Simulation summary

Within PBEsol on HSE06 geometries, a vacancy–Ge defect pair (V(O)–Ge(Al)) in alpha-Al2O3 (R-3c) (charge -2, spin 1/2, about C1 symmetry, nucleus: Ge with 2 O at 2.13 to 2.41 Å and 2 Al at 2.34 to 2.36 Å, part of the defect and with the most spin) is found to have a spin-up minus spin-down electron count in the atom's Voronoi cell of 0.474 electrons.

In3La (Pm-3m) was studied in PBEsol + Boltzmann transport with electron-phonon scattering (remark: the same calculation in r2SCAN missed its lab check on Hall coefficients for a constant mean free path), where its weak-field ordinary Hall coefficient at 295 K equals -2.58 ×10⁻¹⁰ m³/C and its phonon-limited μH(295 K) equals 16 cm²/Vs.

Within DFT (r2SCAN), an O vacancy near the interface of orthorhombic Hf0.5Zr0.5O2(100) on amorphous SiO2 (5.8 Å into the amorphous SiO2 from interface 2, at a site bonded to 2 Si) (remark: one site in one model; a metastable level in HSE06; the same calculation in HSE06 missed its lab check) is found to have a position of the +2/+1 level above the valence-band top of orthorhombic Hf0.5Zr0.5O2 of 0.42 eV and a position of the +1/0 level above the valence-band top of orthorhombic Hf0.5Zr0.5O2 of 0.21 eV.

A full inhibitor layer of aniline (bound by aniline + Cl* → C6H6N* + HCl) on Cl-capped silicon (100)-(2×1) surface, one Cl on each atom of the dimers (3.4 molecules per nm² in a 1.18 nm² surface cell) was studied in r2SCAN+rVV10 (remark: this layer may not form), where its mean interatomic distance of the N-Si bonds to the surface equals 1.73 angstrom, its mean charge of a molecule's largest adsorbed fragment from Bader analysis equals -0.77 e and its change in surface dipole moment per simulation cell from the uninhibited surface (positive when its positive end faces outward) equals 0.55 e Å.

Within PBEsol ΔSCF on r2SCAN+rVV10 geometries, a Cl atom (in Cl3Ta; bonded to Ta; accepting an H bond from O; Cl-Ta 2.37 Å) of the adsorbed product of the step O-H* + O-TaCl4* → (O)2TaCl3* + HCl (earlier: TaCl5 binds at O-H and loses Cl as HCl) on am-SiO2 with a surface OH concentration of 4.1 per nm² (θ = 0.69 nm⁻²) (remark: not checked against measurements; one small patch, and a learned potential made the glass; the surface is metastable, as it has a lower form; the product may have lower forms) is found to have a Cl 2p3/2 core-electron binding energy (CEBE) shift referenced to the mean CEBE of the inequivalent Cl atoms attached to Ta in an isolated TaCl5 molecule of -1.12 eV.

A Hf monovacancy (V(Hf)) in HfSi (Pnma) was studied in PBEsol + defect scattering theory (remark: not checked against measurements; only the initial slope, as a whole at.% may add far less; spin-orbit coupling would change it), where its direction-averaged residual resistivity per atomic percent in the dilute limit equals 84.9 μΩ cm per at.%.

the decomposition of surface-bound RuOF to surface-bound RuO and F on Ru(0001) with 5.9 coadsorbed N atoms per nm² (slab area 1.02 × 10⁻¹⁴ cm² per cell) was studied in rev-vdW-DF2 (remark: this method puts whole depositions too far uphill), where its surface reaction energy ΔE, each adsorbate in its own cell equals -0.21 eV.

Within r2SCAN with HSE06 band edges, Cu at an interstitial site (Cu(i)) in zinc-blende AlP (using elemental reference phases for the atomic chemical potentials) (remark: a lower state may be missing; not checked against measurements) is found to have a defect formation energy at mid-gap of 0.95 eV and a stable charge state q at midgap EF of 1 e.

the BC(a) → B(a) + C(a) bond-breaking step on the Rh(111) slab was studied in r2SCAN+rVV10//rev-vdW-DF2 (remark: the same calculation in rev-vdW-DF2 missed its lab check; the slab's lower magnetic state isn't used), where its activation energy from the adsorbed reactant equals 0.82 eV.

Within r2SCAN ΔSCF on r2SCAN+rVV10 geometries, a Cl atom (bonded to 3 W of the surface) of the adsorbed product of the step MoO2Cl2 → MoO2Cl* + Cl* on bare W(110) (coverage 0.88 per nm²) (remark: its lab check passed, but had no case like this; the product may have lower forms) is found to have a Cl 2p3/2 core-electron binding energy (CEBE) from EF on a scale anchored to one measured line of 199.53 eV.

Within transition-state theory with Eckart tunneling on r2SCAN-D4//ωB97X-D3(BJ), the vapor-phase conversion of SiCl(CH3)3 and AlCl3 into SiCl2(CH3)2 and Al(CH3)Cl2 by exchange of ligands (remark: not checked against measurements) is found to have a log10 k at 100 °C (high-pressure limit, k in cm³ molecule⁻¹ s⁻¹) of -32.8, a log10 k at 200 °C (high-pressure limit, k in cm³ molecule⁻¹ s⁻¹) of -29.1, a log10 k at 300 °C (high-pressure limit, k in cm³ molecule⁻¹ s⁻¹) of -26.7 and a log10 k at 400 °C (high-pressure limit, k in cm³ molecule⁻¹ s⁻¹) of -24.9.

An O atom (in ClMoO2; bonded to Mo, and to Hf of the surface) of the adsorbed product of the step N-H* + MoO2Cl2 → N-MoO2Cl* + HCl on aminated (001) surface of monoclinic HfO2 with 3.8 bridging NH2 and 3.8 bridging OH groups per nm² (θ = 0.95 nm⁻²) was studied in r2SCAN ΔSCF on r2SCAN+rVV10 geometries (remark: not checked against measurements; the surface is metastable, as it has a lower form; the product may have lower forms), where its O 1s binding energy minus that of O bonded to Mo in gaseous MoO2Cl2 equals -3.63 eV, its initial-state part of BE(O 1s) − BE(1s of Mo-bonded O in MoO2Cl2 gas) equals -2.09 eV and its screening term in ΔEB(O 1s) relative to Mo-bound O in MoO2Cl2(g) equals -1.54 eV.

oxygen vacancy in amorphous Ga2O3 (S2 (180-atom structural model)) was studied in DD-PBE0 (remark: a learned potential made the glass; not checked against measurements), where its defect level +2/0 below EC (positive = below the CBM), with each charge state at its minimum-energy site equals 0.84 eV.

Within B2GP-PLYP-D3(BJ)//ωB97X-D3(BJ), the splitting of a free MoCl2(CO)3 molecule into neutral MoCl(CO)3 and Cl fragments (remark: not checked against measurements; a ground state's spin is unsure) is found to have an energy required to break the bond at T = 0 K of 3.05 eV.

C substituting for Si close to the interface of SiO2 with the polar 4H-SiC surfaces (0.8 Å into the 4H-SiC from interface 1, the Si face, (0001), of 4H-SiC against SiO2, at a site bonded to 3 C + 1 O, Fermi level at the VBM of 4H-SiC, against graphite and Si) was studied in hybrid DFT (HSE06) (remark: one site in one model; not checked against measurements), where its formation energy, charge state 0 equals 4.80 eV and its formation energy, charge state -1 equals 7.81 eV.

Within ωB97M-V//ωB97X-D3(BJ), the reaction AsOF2(g) + e⁻ → AsF2(g) + O⁻(g) (remark: not checked against measurements) is found to have a thermochemical threshold at 0 K of 1.85 eV.